DFT results

a vacancy of O at the 180° domain wall on (010) in polar orthorhombic (Pca21) HfO2 (with the tetragonal pattern reversed and the polar layers in register, which is locally Pbca, at +1% biaxial strain across the polar axis, charge +2, defect at (0.25, 0.75, 0.25) of the non-polar parent's cell, 3-fold O site, one defect per 53 Å² of wall, wall moving with oxygen crossing the cation plane) was studied in LDA on r²SCAN+rVV10 geometries (remark: not checked against measurements), where its barrier for the same area of wall without the defect equals 0.855 eV.